* TlGaSe$_2$ (#187): LDA calculated band gap 0.00 eV [measured: TlGaSe2 (C2/c): band gap = 1.93 eV]
* antifluorite Na$_2$S, +1% biaxial strain parallel to (001), zero out-of-plane strain: PBE elastic strain energy 0.474 meV atom⁻¹, mean in-plane normal stress in the tension-positive convention 0.676 GPa
* Mg$_2$SnGeN$_4$ (#7), -1% (001) biaxial strain: PBEsol unit-cell parameter a 5.277 angstrom, unit cell dimension b 5.655 angstrom, c lattice constant 8.597 angstrom, mass density 4.845 g cm⁻³, nearest-neighbor distance averaged over all atoms 1.936 angstrom, minimum distance from N to its nearest neighbors 1.860 angstrom
* PbZrO$_3$ (#87), keeping the PbTiO$_3$ lattice: r2SCANh calculated direct gap E$_g$,dir 2.995 eV
* B3 ZnO: PBEsol+U G$_{Hill}$ 42.40 GPa, modulus of elasticity (Hill average) 115.9 GPa, c$_{11}$ 172.4 GPa, c$_{12}$ 131.1 GPa, c$_{44}$ 68.31 GPa [measured: ZnO (P63mc): shear modulus = 44.3 GPa, Young's modulus = 123.5 GPa (bulk reference value, conventional grain size)]
* HfPtS4 (P2/m), +1.6% uniaxial strain along [001], other dimensions held: LDA average electron effective mass 0.44 mₑ
* cubic SrWO$_3$: PET-OMAD-S (machine-learned potential) V/N 12.5 Å3/atom
* Sn$_2$GePb (#6): PET-OMat-S (machine-learned potential) enthalpy of formation 0.14 eV atom⁻¹